r²SCAN run on DyCdGa (P-62m) finished: critical temperature Tc (Coulomb pseudopotential μ* = 0.10, 4f moments excluded) = 0.00 K, critical temperature Tc (Coulomb pseudopotential μ* = 0.16, 4f moments excluded) = 0.00 K
r²SCAN run on HoRhIn5 (P4/mmm) finished: critical temperature Tc (Coulomb pseudopotential μ* = 0.10, 4f moments excluded) = 0.00 K, critical temperature Tc (Coulomb pseudopotential μ* = 0.16, 4f moments excluded) = 0.00 K